{"compound": "Na2Mn2AsSb", "space_group": "No. 99", "system": "(001) plane strained biaxially by -2.25%", "method": "LAK", "theoretical bandgap [eV]": 0.55}
{"compound": "Co3Ag", "space_group": "No. 187", "method": "EAM (force field)", "elastic stiffness coefficient c44 [GPa]": 47.79, "VRH Poisson's ratio": 0.350, "longitudinal sound speed in the polycrystalline material [km/s]": 4.914, "transverse elastic wave velocity in the polycrystal [km/s]": 2.358, "elastic-constant Debye temperature TD [K]": 337.6}
{"compound": "Sr2HfSnO6", "space_group": "No. 123", "system": "under an applied pressure of 8 GPa", "method": "PET-OMAD-S (machine-learned potential)", "mean atomic volume [Å3/atom]": 13.0}
{"compound": "Zn2InAl3O8", "space_group": "No. 8", "system": "+2% strain along the [100] axis, no transverse cell relaxation", "method": "PBE", "electron effective mass m* [m₀]": 0.28}
{"compound": "Ga8P3NAs4", "space_group": "R3m", "method": "MACE-MPA-0 (machine-learned potential)", "mean atomic volume [Å3/atom]": 21.0}
{"compound": "HgGaSe2", "space_group": "I-42m", "method": "PBE", "heat of formation [eV atom⁻¹]": -0.23}
{"compound": "Ta2O5", "space_group": "No. 65", "system": "+1.5% [001] uniaxial strain", "method": "PBE", "E(ε) − E(0) [meV per atom]": 6.231, "σ_uniaxial (tensile > 0) [GPa]": 9.802}
{"compound": "Ba2GaFeO4F2", "space_group": "I4/mmm", "system": "on the lattice of Ba2ScGaO4F2", "method": "LDA", "mean distance to the closest neighbouring atom [angstrom]": 2.164, "avg. NN distance at the Fe site (6 neighbors) [angstrom]": 2.023}
{"compound": "ordered Ta0.5Nb0.5Co2", "space_group": "No. 187", "system": "(0001) plane strained biaxially by -2.4%", "method": "PBEsol", "spin polarization ratio near the Fermi energy [%]": -0.94}
{"compound": "ordered Si0.5Ge0.5", "space_group": "No. 156", "system": "(10-10) plane strained biaxially by +2%", "method": "rVV10", "mean atomic volume [Å3/atom]": 23.0}
{"compound": "Zn2HfSnN4", "space_group": "No. 7", "system": "under an applied pressure of 8 GPa", "method": "PBE", "mean atomic volume [Å3/atom]": 13.1}
{"compound": "Pb3HfNb2O9", "space_group": "No. 65", "system": "(001) plane strained biaxially by +1%", "method": "r2SCAN", "mean atomic volume [Å3/atom]": 13.8}